Simulation summary

tetragonal Tl2InNbTe4 (I-42m, No. 121) by HSE => theoretical band gap 1.36 eV
hexagonal Ba3La2Si3 (P63/mcm, No. 193) by r²SCAN => theoretical band gap 0.00 eV
orthorhombic calcium dioxide (Immm, No. 71) by HSE => theoretical band gap 4.13 eV
hexagonal BaCuP (P63/mmc, No. 194) by HSE => theoretical band gap 0.26 eV